Simulation summary

Crystal & Symmetry & Method & Enthalpy of mixing ΔH_mix from the P21 end members MgZnSi2N4 and MgZnSi2P4 [meV/atom] \\
\hline
triclinic Mg2Zn2Si4P5N3 & P1, No. 1 & SevenNet-l3i5 (machine-learned potential) & 120.3 \\